Simulation summary

1. Mo2Ba3O5N2 (space group Imm2): DFT-r2SCAN density 6.68 g/cm³, cohesive energy 5.61 eV/atom, states at Fermi level 0.22 per eV per atom
2. Be3BrF5 (space group P1): DFT-r2SCAN density 2.62 g/cm³, energy above competing phases 35 meV/atom
3. Co2(PO4)(OH) (space group Pnnm): r2SCAN+U density 3.77 g/cm³, energy above competing phases -21 meV/atom
4. TiCrBN (space group Cmcm): DFT-r2SCAN density 5.85 g/cm³, cohesive energy 6.01 eV/atom, states at Fermi level 0.28 per eV per atom
5. CoMnSc (space group Imma): DFT-r2SCAN density 5.85 g/cm³, cohesive energy 4.23 eV/atom, states at Fermi level 0.56 per eV per atom
6. hexagonal Co17Y2: DFT-r2SCAN density 8.22 g/cm³, energy above competing phases -3 meV/atom, cohesive energy 4.73 eV/atom, states at Fermi level 0.89 per eV per atom; vs lab value: density = 8.003 g/cm³ (Th2Ni17 type, X-ray density)
7. AgCsSiAs2 (space group Cmme): DFT-r2SCAN density 4.69 g/cm³, energy above competing phases -22 meV/atom, cohesive energy 3.16 eV/atom
8. Lu3Pt3AlSi2 (space group P-62m): DFT-r2SCAN density 12.54 g/cm³, energy above competing phases 52 meV/atom, cohesive energy 5.98 eV/atom, states at Fermi level 0.37 per eV per atom
9. Al2ZnO4 spinel (space group Fd-3m): DFT-r2SCAN density 4.62 g/cm³, energy above competing phases -66 meV/atom, cohesive energy 5.76 eV/atom; vs lab value: density = 4.62 g/cm³ (gahnite, 298 K)
10. Li2MoO4 (space group C2/c): DFT-r2SCAN density 2.92 g/cm³, energy above competing phases 42 meV/atom, cohesive energy 5.16 eV/atom; vs lab value: Li2MoO4 (R-3): density = 3.03 g/cm³ (single crystal)
11. TaLi2C2 (space group P-3m1): DFT-PBE density 6.93 g/cm³, energy above competing phases 282 meV/atom, cohesive energy 5.37 eV/atom, states at Fermi level 0.45 per eV per atom
12. NbErO4 (space group C2/c): DFT-r2SCAN density 7.48 g/cm³, energy above competing phases -112 meV/atom